DFT results

[r2SCAN+rVV10] bare Ir(111), surface Ir atom (bonded to 9 Ir, and to O of the adsorbate; 0.1 Å above the adsorbate-free surface's top heavy atom; one of 3 alike) beside the adsorbed product of the step OMe* → O* + CH3* (earlier: OMe is adsorbed alone), coverage 0.98 per nm² (remark: the product may have lower forms): shortest Ir–Ir bond length = 2.67 angstrom, longest Ir–Ir bond length = 2.78 angstrom, length of the Ir-O bond to the adsorbed species = 2.04 angstrom